r2SCAN meta-GGA predicts that monoclinic Ti3Se4 (space group C2/m) (remark: the magnetic order is undecided) has a net magnetization of 0.00 μB/atom. vdW-DF-cx gives trigonal Ta2Se (space group P-3m1) an E_f of -0.17 eV/atom. r2SCAN+U gives triclinic Cu8CoMn7O16 (space group P-1) a D_calc of 5.46 g/cm3, an energy relative to competing phases of 12 meV per atom and a Fermi-level density of states of 0.19 per eV per atom. r2SCAN meta-GGA gives hexagonal HfOsGe(21-31) (space group P-62m) a surface energy σ of 2.18 J/m².